DFT results

Calculations on the (110) surface of TaNbMo2 (P4/mmm) (9.0 Å film) with rMS-RPBEl yield a D(E) averaged from about 0.2 eV below to about 0.2 eV above EF of 0.897 states/eV per atom.